According to r2SCAN, Zn4Si10O23F2 (P1, #1) has a total (electronic + ionic) dielectric constant of 4. According to r2SCAN, Ga2TeSeCl2 (P21, #4) has an E_f of -0.9 eV/atom. According to r2SCAN, Sr4HgAl6O14 (P42/mnm) has a bulk modulus B_0 of 77 GPa. According to r2SCAN, Mo4TcSi3 (I4/mcm, #140) has a volume of 14 Å³/atom. According to r2SCAN, ScZrNi (Fmmm, #69) has a volume of 18 Å³/atom. According to HSE06, SrCu2SiTe4 (I-42m, #121) has an E_f of -0.6 eV/atom. At the r2SCAN's bands fitted to HSE06's (with spin-orbit coupling) level, LiTlPbO4 (Imma, #74) shows a HSE06+SOC band gap of the bands used of 1.97 eV. According to r2SCAN, BaNb3O6 (P-62m, #189) has a Drude plasma frequency for E ∥ a of 2.37 eV, a plasma energy along the b direction of 2.37 eV and an ω_p (E ∥ c) of 0.09 eV. According to r2SCAN+D4, RhAsSe (P213, #198) has a rigidity modulus of 94 GPa and a Young's modulus (Y) of 234 GPa. At the r2SCAN level, a (112)-oriented AlOF surface (Cmcm, #63) shows a specific surface energy of 1.0 J/m². According to HSE06, CaCdHf2O6 (R3, #146) has a calculated E_g (direct) of 5.40 eV. According to r2SCAN+D4, Hg9Al2Ge4F24 (P-1, #2) (wavelength: 633, thickness: 10) has a minimum plasma energy over polarizations of 0.00 eV, a median-to-maximum ratio of the plasma frequencies along the three principal axes of 0.99, a width of the transparency window above the lowest plasmon of 2.83 eV, a reflectance at 633 nm of 31 %, a −ε′/ε″ (633 nm) of 0.00 and a L* of 62. At the r2SCAN+rVV10 with independent particles and HSE06's gap, at long wavelengths level, stannite Cu2CdGeTe4 shows an independent-particle birefringence Δn in the long-wavelength limit of 0.203 and a long-wavelength refractive index (IPA) of 3.52. At the a photodiode's simulation (drift-diffusion, with HSE06's gap and carriers and r2SCAN+rVV10's spectrum) level, CaGa2Si2As2 (R-3m, #166) shows a photodiode 3 dB bandwidth of 15.27 GHz, an efficiency-bandwidth product of 7.95 GHz, a saturation photocurrent per unit area of 1592.2 A/cm² and a quantum efficiency at a wavelength of 850 nm of 52 %. At the Boltzmann equation in r2SCAN level, Rb4Ga4Ge19 (P-43n, #218) (temperature: 300) shows a κ_l,avg (300 K, phonon BTE, r2SCAN) of 4.28 W m-1 K-1, a lattice contribution to the thermal conductivity along the least conducting axis at 300 K, calculated by solving the BTE with the r²SCAN functional of 4.28 W m-1 K-1, a lattice thermal conductivity anisotropy ratio κ_max/κ_min at 300 K (BTE, r2SCAN) of 1.00, a r2SCAN average phonon linewidth-to-frequency ratio at 300 K of 0.6 % and a proportion of κ_L due to wave-like phonon tunnelling at 300 K (Boltzmann equation, r2SCAN) of 6.55 %. According to anisotropic Eliashberg theory in r2SCAN, Pd3S (Cmcm, #63) has a superconducting transition temperature from anisotropic Eliashberg theory in r2SCAN, including any correction for spin-orbit coupling of 0.0 K. At the r2SCAN level, Tb4YN3 (R-3m, #166) (remark: 4f moments left out) shows a maximum local moment m_max of 0.12 μB, a magnetization of 0.02 T, an unsigned degree of spin polarisation at E_F of 21 % and an energy advantage of parallel spin alignment over the best alternative arrangement of 10 meV per magnetic atom. At the HSE06 level, CaNbO2N (Pmc21, #26) shows a calculated E_g (direct) of 2.79 eV. According to r2SCAN+U, orthorhombic perovskite CuSeO3 (remark: without scattering by spins) has an a-axis lattice thermal conductivity κ_lat at 300 K (r2SCAN+U, phonon BTE) of 4.60 W m-1 K-1, a b-axis κ_L at 300 K from the phonon BTE with r2SCAN+U of 6.11 W m-1 K-1, a c-axis lattice thermal conductivity at 300 K from the Boltzmann transport equation with r2SCAN+U of 4.11 W m-1 K-1, a lattice thermal conductivity along the most conductive direction at 300 K (BTE, r2SCAN+U) of 6.11 W m-1 K-1 and a directionally averaged isotopically pure lattice thermal conductivity κ_lat at 300 K from the Boltzmann transport equation with r²SCAN+U of 5.01 W m-1 K-1. According to HSE06, LuAgMgTe3 (P3m1, #156) has a calculated band gap E_g of 1.8 eV. According to HSE06, MgGaAlO4 (P4122) has a calculated E_g (direct) of 5.87 eV and a calculated fundamental gap including spin–orbit effects of 5.87 eV. According to HSE06, LaBiOSe2 (P4/nmm, #129) has a calculated E_g (direct) of 1.02 eV and a calculated fundamental gap including spin–orbit effects of 0.43 eV. According to r2SCAN's bands fitted to HSE06's (with spin-orbit coupling), BaSnGeSbAs (R3m) has a HSE06+SOC band gap of the bands used of 0.06 eV. At the r2SCAN level, NaCoPdO4 (Imma, #74) shows a net magnetic moment μ of 0.0 μ_B/atom.